First-principles data

bare Cu(111) surface, reaction C2F3O2* + H2 → CF3COOH + H* at a full inhibitor layer of CF3COOH (bound by CF3COOH → C2O2F3* + ½ H2; 6.1 per nm²), cell footprint 1.48 nm², gas pressure set to 10 Pa | transition-state theory on rev-vdW-DF2//r2SCAN+rVV10 (remark: r2SCAN+rVV10 missed its lab check on layers' densities and losses) | Arrhenius activation energy of the reaction from the adsorbed state at 250 °C: 0.52 eV | common logarithm of the forward reaction rate coefficient (per second, from the adsorbed state) at 250 °C: 7.8 | log10 of the back-reaction rate constant in s⁻¹ at 250 °C: 6.8 | log10 of the reaction probability per impingement at T = 250 °C: -9.6
bare W(110), reaction [C4H9S]* + Mo(NtBu)2(NMe2)2 → NMe2* + [C4H9S]Mo(NtBu)2(NMe2) (Mo(NtBu)2(NMe2)2 = bis(tert-butylimido)bis(dimethylamido)molybdenum) at a full inhibitor layer of butanethiol (bound by BuSH → C4H9S* + ½ H2; 6.1 per nm²), 1.48 nm² cell, gas at 10 Pa | transition-state theory on r2SCAN+rVV10 (remark: not checked against measurements; an inhibitor lifts off the surface, over an unknown barrier; from a constrained structure, not a true saddle; with estimated vibrations) | Arrhenius activation energy of the reaction from the adsorbed state at 250 °C: 8.60 eV | log₁₀ of the Arrhenius prefactor for the surface reaction starting from the adsorbed state, in s⁻¹, at 250 °C: 9.3 | common logarithm of the forward reaction rate coefficient (per second, from the adsorbed state) at 250 °C: -73.6 | log10 of the reaction probability per impingement at T = 250 °C: -88.8
bare Ru(10-10) surface, reaction Hf(NMe2)4 → C8H23HfN4* + H* (by C-H scission; Hf(NMe2)4 = tetrakis(dimethylamido)hafnium) at a full inhibitor layer of (dimethylamino)trimethylsilane (bound by SiMe3(NMe2) → SiC5H14N* + ½ H2; 2.2 per nm²), less one molecule per cell,, cell footprint 0.92 nm², gas pressure set to 10 Pa | transition-state theory on optB88-vdW//r2SCAN+rVV10 (remark: not checked against measurements; crowded by its periodic images; its electronic state is in doubt; r2SCAN+rVV10's magnetism here may be an artefact; with estimated vibrations) | Arrhenius activation energy of the reaction from the adsorbed state at 250 °C: 0.43 eV | common logarithm of the forward reaction rate coefficient (per second, from the adsorbed state) at 250 °C: 4.2
clean TiN (100) facet, reaction [C6H5N]H* + AlH3(NMe3) → [C6H5N]AlH2(NMe3)* + H2 (AlH3(NMe3) = trihydrido(trimethylamine)aluminium) at a full inhibitor layer of aniline (bound by aniline → C6H6N* + ½ H2; 4.5 per nm²), cell footprint 1.78 nm², gas pressure set to 10 Pa | transition-state theory on r2SCAN+rVV10 (remark: not checked against measurements; its electronic state is in doubt; with estimated vibrations) | Arrhenius activation energy of the reaction from the adsorbed state at 250 °C: 2.03 eV | log₁₀ of the Arrhenius prefactor for the surface reaction starting from the adsorbed state, in s⁻¹, at 250 °C: 12.5 | common logarithm of the forward reaction rate coefficient (per second, from the adsorbed state) at 250 °C: -7.1
amorphous HfO2 with 6.7 OH per nm², reaction O-H* + HfCp(OMe)3 → O-Hf(C5H5)(OMe)2* + MeOH (HfCp(OMe)3 = (cyclopentadienyl)trimethoxohafnium) at a full inhibitor layer of butanethiol (bound by BuSH + OH* → C4H9S* + H2O; 3.3 per nm²), less one molecule per cell,, 1.19 nm² cell, gas at 10 Pa | transition-state theory on optB88-vdW//r2SCAN+rVV10 (remark: not checked against measurements; one patch of a glass that a learned potential made; with estimated vibrations) | Arrhenius activation energy of the reaction from the adsorbed state at 250 °C: 0.61 eV | common logarithm of the forward reaction rate coefficient (per second, from the adsorbed state) at 250 °C: 7.2 | log10 of the back-reaction rate constant in s⁻¹ at 250 °C: 12.7 | Arrhenius activation energy for product desorption into the gas phase at 250 °C: 0.46 eV | log10 of the first-order rate constant for desorption of the gaseous product in s⁻¹ at 250 °C: 12.6 | log10 of the reaction probability per impingement at T = 250 °C: -0.1
amorphous SiO2 with 4.1 OH per nm², reaction O-H* + GaMe3 → O-GaMe2* + CH4 (GaMe3 = trimethylgallium) at a full inhibitor layer of (dimethylamino)trimethylsilane (bound by SiMe3(NMe2) + H* → SiC3H9* + C2H7N; 2.8 per nm²), 1.45 nm² cell, gas at 10 Pa | transition-state theory on HSE06-D3(BJ)//r2SCAN+rVV10 (remark: not checked against measurements; one patch of a glass that a learned potential made; the slab has a lower form; with estimated vibrations) | Arrhenius activation energy of the reaction from the adsorbed state at 250 °C: 1.62 eV | common logarithm of the forward reaction rate coefficient (per second, from the adsorbed state) at 250 °C: -6.6 | log10 of the back-reaction rate constant in s⁻¹ at 250 °C: -6.9 | log10 of the reaction probability per impingement at T = 250 °C: -18.7